Computed values

Compound  Space group  Case  Theory  Remark  Result  measured
B2CoFe  No. 31  neutral Co-site vacancy (V_Co), 32-atom cell  DFT-PBE  -  near-Fermi-level density of states (DOS, window half-width ≈ 0.4 eV) 0.649 states/eV per atom; spin polarisation near the Fermi level -42.58 %; M_tot per cell 8.266 μB; highest spin magnetic moment among all atomic sites 1.323 μB  -
GeMg5  No. 155  neutral Mg-site vacancy (V_Mg) (next to 2 Ge and 10 Mg), 24-atom cell  DFT (LDA)  -  near-Fermi-level density of states (DOS, window half-width ≈ 0.4 eV) 0.419 states/eV per atom  -
MoSi  No. 198  Ga substitutional on Si (Ga_Si), 6.25% Ga  DFT (LDA)  doubtful: the average over energy may be far from the value at the Fermi level itself, and can even change the other way  near-Fermi-level density of states (DOS, window half-width ≈ 0.4 eV) 0.655 states/eV per atom  -
C2HfNb  No. 59  neutral Nb-site vacancy (V_Nb), 32-atom cell  DFT-PBE  -  near-Fermi-level density of states (DOS, window half-width ≈ 0.4 eV) 0.266 states/eV per atom  -
HfNiSi4Ti2  No. 6  Mn substitutional on Ti (Mn_Ti) (8-fold site), 25% Mn  vdW-DF-cx  -  near-Fermi-level density of states (DOS, window half-width ≈ 0.4 eV) 0.573 states/eV per atom; spin polarisation near the Fermi level 2.27 %; M_tot per cell 1.51 μB; highest spin magnetic moment among all atomic sites 1.848 μB  -
MgRuY  No. 63  -  DFT-PBEsol  -  near-Fermi-level density of states (DOS, window half-width ≈ 0.4 eV) 0.940 states/eV per atom  -
SnSi3C2Ge2  P3m1  In substituting for Sn, 1 in 4  GFN1-xTB (tight binding)  -  near-Fermi-level density of states (DOS, window half-width ≈ 0.4 eV) 0.100 states/eV per atom  -
CHf6N5  No. 10  -  DFT-PBEsol  -  near-Fermi-level density of states (DOS, window half-width ≈ 0.4 eV) 0.274 states/eV per atom  -
MnNiP  P-62m  neutral P vacancy (next to 3 Mn and 6 Ni), 27-atom cell  WC  -  near-Fermi-level density of states (DOS, window half-width ≈ 0.4 eV) 0.599 states/eV per atom; spin polarisation near the Fermi level -42.09 %; M_tot per cell 24.75 μB; highest spin magnetic moment among all atomic sites 3.249 μB  -
NTa2  No. 164  -  DFT-PBEsol  -  near-Fermi-level density of states (DOS, window half-width ≈ 0.4 eV) 0.398 states/eV per atom  -
MnTe2  No. 205  -  DFT-PBE  -  near-Fermi-level density of states (DOS, window half-width ≈ 0.4 eV) 0.723 states/eV per atom; spin polarisation near the Fermi level -22.70 %; highest spin magnetic moment among all atomic sites 3.288 μB  ordered moment = 5 μB (pyrite, for Mn)
CNNb2  No. 44  S substitutional on N (S_N), 25% S  DFT-PBE  -  near-Fermi-level density of states (DOS, window half-width ≈ 0.4 eV) 0.460 states/eV per atom  -
LiMo2NaO6  No. 155  -  DFT-PBEsol  -  near-Fermi-level density of states (DOS, window half-width ≈ 0.4 eV) 0.241 states/eV per atom  -
C3NTi4  No. 221  neutral N-site vacancy (V_N), 32-atom cell  DFT-PBEsol  -  near-Fermi-level density of states (DOS, window half-width ≈ 0.4 eV) 0.266 states/eV per atom  -
TaAs  P-6m2  -  DFT-PBEsol  -  near-Fermi-level density of states (DOS, window half-width ≈ 0.4 eV) 0.171 states/eV per atom  -
TaW4Y  No. 216  neutral Y-site vacancy (V_Y), 24-atom cell  DFT-PBE  -  near-Fermi-level density of states (DOS, window half-width ≈ 0.4 eV) 0.683 states/eV per atom  -
rutile VO2  P42/mnm  -  DFT-PBEsol  -  near-Fermi-level density of states (DOS, window half-width ≈ 0.4 eV) 0.536 states/eV per atom; spin polarisation near the Fermi level 70.69 %; highest spin magnetic moment among all atomic sites 0.794 μB  -
ordered K0.5Na0.5Au2  No. 186  -  DFT-PBEsol  -  near-Fermi-level density of states (DOS, window half-width ≈ 0.4 eV) 0.241 states/eV per atom  -
MoSe8TaTi2  No. 25  Mn substitutional on Ti (Mn_Ti) (site 1 of 2), 1 in 4  DFT-PBE  -  near-Fermi-level density of states (DOS, window half-width ≈ 0.4 eV) 0.398 states/eV per atom; spin polarisation near the Fermi level -9.43 %; M_tot per cell 2.925 μB; highest spin magnetic moment among all atomic sites 3.125 μB  -
pyrite-type CuS2  -  Ni substitutional on Cu (Ni_Cu), 1 in 8  DFT (LDA)  -  near-Fermi-level density of states (DOS, window half-width ≈ 0.4 eV) 0.476 states/eV per atom  -
ReS4Sn  No. 187  Sb substitutional on S (Sb_S) (next to 3 Re), 1 in 16  r2SCAN+rVV10  -  near-Fermi-level density of states (DOS, window half-width ≈ 0.4 eV) 0.308 states/eV per atom  -
IrO4Ti  No. 14  -  DFT-PBEsol  -  near-Fermi-level density of states (DOS, window half-width ≈ 0.4 eV) 0.380 states/eV per atom  -
TiP-type ZrAs  P63/mmc  neutral H interstitial, 32-atom cell  DFT-r2SCAN  -  near-Fermi-level density of states (DOS, window half-width ≈ 0.4 eV) 0.362 states/eV per atom  -
N3Nb2V  No. 187  -  optB88-vdW  -  near-Fermi-level density of states (DOS, window half-width ≈ 0.4 eV) 0.207 states/eV per atom  -